| crystal | space group | system | functional | remark | result | experiment |
|---|---|---|---|---|---|---|
| cadmium telluride | - | -1.5% [111] uniaxial strain | PBE | - | frequency of the lowest Γ-point optical mode (negative values denote imaginary frequencies) 131.2 1/cm | - |
| P | Cmce | - | LDA | - | frequency of the lowest Γ-point optical mode (negative values denote imaginary frequencies) 83.20 1/cm | - |
| wurtzite GaN | P63mc | - | PBEsol | - | frequency of the lowest Γ-point optical mode (negative values denote imaginary frequencies) 136.6 1/cm; relative permittivity ε$_{r}$ (electronic contribution, averaged over directions) 5.906; direction-averaged n(0) 2.430 | electronic permittivity 5.35 (wurtzite, high-frequency), refractive index 2.4 (wurtzite, at 555 nm, 300 K) |
| orthorhombic tungsten molybdenum rhenium selenide WMo2ReSe8 | Pmm2, orthorhombic | - | GFN1-xTB (tight binding) | doubtful: it relaxed to a cell whose proportions differ from the given one's by over 8% | frequency of the lowest Γ-point optical mode (negative values denote imaginary frequencies) 15.91 1/cm | - |
| In$_{2}$GaAlO$_{6}$ | P$\bar{6}$m2 | (0001)-plane biaxial strain: -1% | PBE | - | frequency of the lowest Γ-point optical mode (negative values denote imaginary frequencies) 85.13 1/cm | - |
| ordered SnSe$_{0.5}$Te$_{0.5}$ | R$\bar{3}$m | - | PBE | - | frequency of the lowest Γ-point optical mode (negative values denote imaginary frequencies) -44.84 1/cm | - |
| Pb$_{2}$HfTiO$_{6}$ | Pmm2 | - | SevenNet-0 (machine-learned potential) | - | frequency of the lowest Γ-point optical mode (negative values denote imaginary frequencies) -41.20 1/cm | - |
| HgSnCO | R3m | +1.8% shear strain between [1-100] and [0001] | PBE | - | frequency of the lowest Γ-point optical mode (negative values denote imaginary frequencies) 30.63 1/cm | - |